Calculated properties

Ga4AgSc [Immm]; r2SCAN; colour CIELAB (L*): 84; colour CIELAB (a*): -1; colour CIELAB (b*): 0.00; colour CIELAB (C*): 1
Ga15In2Mg2 [R-3m]; r2SCAN; colour CIELAB (L*): 93; colour CIELAB (a*): 0.00; colour CIELAB (b*): 0.00; colour CIELAB (C*): 0.00
NbTaZr [I4mm]; r2SCAN; colour CIELAB (L*): 79; colour CIELAB (a*): 3; colour CIELAB (b*): 7; colour CIELAB (C*): 8
EuTl3 [Pm-3m]; r2SCAN; colour CIELAB (L*): 91; colour CIELAB (a*): -1; colour CIELAB (b*): 6; colour CIELAB (C*): 6
Mo2W [C2/m]; r2SCAN; colour CIELAB (L*): 80; colour CIELAB (a*): 1; colour CIELAB (b*): -1; colour CIELAB (C*): 1
Ga2NiNb6 [P-62m]; r2SCAN; colour CIELAB (L*): 80; colour CIELAB (a*): 1; colour CIELAB (b*): 3; colour CIELAB (C*): 3
L10 CuNi; r2SCAN; colour CIELAB (L*): 82; colour CIELAB (a*): 0.00; colour CIELAB (b*): 3; colour CIELAB (C*): 3
LaCo2Cu [R-3m]; r2SCAN; colour CIELAB (L*): 81; colour CIELAB (a*): -2; colour CIELAB (b*): 4; colour CIELAB (C*): 5